Calculated properties

The reaction O-H* + W(NtBu)2(NMe2)2 → O-W(NtBu)2(NMe2)* + HNMe2 (first ligand exchange) on hydroxylated α-Al2O3(0001), with 15.3 bridging OH per nm² (1.37 nm² cell) was studied in r2SCAN+rVV10, where its Bader charge on the reacting H atom in the transition state equals 0.58 e, its Bader charge on the reacting W atom in the transition state equals 2.55 e and its Bader charge on the reacting N atom in the transition state equals -1.17 e.
Within r2SCAN+rVV10, the reaction O-H* + WF6 → O-WF5* + HF (first ligand exchange) on hydroxylated monoclinic HfO<sub>2</sub>(-111) with 2.3×10¹⁴ cm⁻² terminal and 2.3×10¹⁴ cm⁻² bridging OH groups (1.31 nm² cell) (remark: other bonds change too; the saddle covers only part of the step) is found to have a Bader charge on the reacting H atom in the transition state of 0.68 e, a Bader charge on the reacting W atom in the transition state of 3.36 e and a Bader charge on the reacting F atom in the transition state of -0.77 e.
Within r2SCAN+rVV10, the reaction O-H* + Ru(acac)2(CO)2 → O-Ru(acac)(CO)2* + Hacac (Ru(acac)2(CO)2 = bis(acetylacetonato)dicarbonylruthenium) at a full inhibitor layer of bis(dimethylamino)dimethylsilane (bound by SiMe2(NMe2)2 + H* → SiC4H12N* + C2H7N; 2.1 per nm²) on amorphous SiO<sub>2</sub> with 4.1 OH per 100 Å² of surface (1.45 nm² cell) (remark: a structure isn't fully relaxed; one patch of a glass that a learned potential made; the slab has a lower form) is found to have a Bader charge on the reacting H atom in the transition state of 0.66 e and a Bader charge on the reacting Ru atom in the transition state of 1.42 e.
Within r2SCAN+rVV10, the reaction N-H* + HfCl4 → N-HfCl3* + HCl at a full inhibitor layer of 1,2-ethanedithiol (bound by ethanedithiol + NH2* → C2H5S2* + NH3; 3.4 per nm²), less one molecule per cell, on a-Si<sub>3</sub>N<sub>4</sub> surface bearing 4.3 NH<sub>2</sub> groups and 4.3 NH groups per nm² (1.16 nm² cell) (remark: an unconfirmed saddle; one patch of a glass that a learned potential made; the reference layer relaxed to a lower form; the slab has a lower form) is found to have a Bader charge on the reacting H atom in the transition state of 0.36 e, a Bader charge on the reacting Hf atom in the transition state of 2.44 e and a Bader charge on the reacting Cl atom in the transition state of -0.41 e.
The reaction O-H* + Hf(NMe2)4 → O-Hf(NMe2)3* + HNMe2 (Hf(NMe2)4 = tetrakis(dimethylamido)hafnium) at a full inhibitor layer of 3-hexyne (bound by hexyne + H* → C6H11*; 2.7 per nm²) on amorphous TiO<sub>2</sub> with 4.1 OH per 100 Å² of surface (1.46 nm² cell) was studied in r2SCAN+rVV10 (remark: an unconfirmed saddle; one patch of a glass that a learned potential made), where its Bader charge on the reacting H atom in the transition state equals 0.55 e, its Bader charge on the reacting Hf atom in the transition state equals 2.44 e and its Bader charge on the reacting N atom in the transition state equals -1.24 e.